r²SCAN+rVV10 predicts that tantalum in an interstitial position in orthorhombic Sb2Se3 (remark: the guest may have taken a host atom's site; this charge state isn't settled) has a distance from the Ta atom to its nearest neighbour, Se (charge +2) of 2.42 Å.